First-principles data

Task: estimate the DFT (r2SCAN) result for interstitially incorporated Ni in amorphous In2O3 (defect charge +2, ensemble average over cells) (remark: not checked against measurements; a learned potential made the glass; charge or spin leaves the guest in some cells; an electronic state is unsure).
Answer: barrier to migrate 10 Å from its lowest site 2.35 eV

Task: estimate the PBEsol on r²SCAN geometries result for interstitially incorporated Ag in amorphous HfO2 (defect charge +1, ensemble average over cells) (remark: not checked against measurements; a learned potential made the glass; a lower path may be missing; the glass settles at the lowest site, which raises the barrier).
Answer: barrier to migrate 10 Å from its lowest site 2.55 eV